DFT results

Crystal & Functional & Remark & ρ [g cm⁻³] & Mean number of nearest neighbours & Average bond length [Å] & Energy of formation [eV/atom] \\
\hline
amorphous Ni$_{54}$La$_{26}$Au$_{10}$W$_{10}$ alloy & r2SCAN & a learned potential made the glass & 9.653 & 11.1 & 2.869 & -0.178 \\
amorphous Co$_{58}$Fe$_{22}$Ta$_{20}$ alloy & r2SCAN & a learned potential made the glass & 11.00 & 12.6 & 2.617 & 0.0555 \\